1. orthorhombic BiSc2F9 [Cmmm]: PBEsol (remark: doubtful) hole effective mass (harmonic mean over directions) 0.603 m₀
2. Ga2AlAs3 [Imm2], +1.6% uniaxial strain along [010], other dimensions held: PBE+D3 hole effective mass (harmonic mean over directions) 0.105 m₀, energy relative to the unstrained structure 2.349 meV atom⁻¹, stress along the uniaxial loading direction (positive for tension) 1.992 GPa
3. monoclinic Y3Sc4N7 [C2/m], C2/m ordered phase, 48% dissimilar pairs: LAK hole effective mass (harmonic mean over directions) 0.380 m₀
4. monoclinic Ge3Si3N8 [Cc]: PBE (remark: doubtful) hole effective mass (harmonic mean over directions) 1.514 m₀
5. cubic SrTiO3 [Pm-3m]: PBE (remark: doubtful) hole effective mass (harmonic mean over directions) 1.172 m₀
6. tetragonal RbScTiO4 [I4mm]: PBEsol hole effective mass (harmonic mean over directions) 3.697 m₀
7. Cd5HgSTe5 [Cm]: PBEsol (remark: doubtful: the gap is so narrow that the bands may be inverted) hole effective mass (harmonic mean over directions) 0.096 m₀
8. tetragonal HfZr3O8 [P-42m], (110) in-plane biaxial strain of -1%: PBE (remark: doubtful) hole effective mass (harmonic mean over directions) 1.535 m₀
9. monoclinic zinc metasilicate (ZnSiO3) [Cm], (001) in-plane biaxial strain of +1%: PBEsol (remark: doubtful) hole effective mass (harmonic mean over directions) 1.447 m₀
10. Sn2ZrPbO6 [Fm-3m]: PBEsol hole effective mass (harmonic mean over directions) 0.454 m₀
11. monoclinic thorium titanate (ThTi2O6) [C2/c], -1% [010] uniaxial strain: r²SCAN+rVV10 hole effective mass (harmonic mean over directions) 2.402 m₀
12. monoclinic tantala (Ta2O5) [Cm], strained +1.5% in shear between [010] and [001]: r2SCAN hole effective mass (harmonic mean over directions) 2.242 m₀, energy relative to the unstrained structure 0.560 meV atom⁻¹, τ 0.922 GPa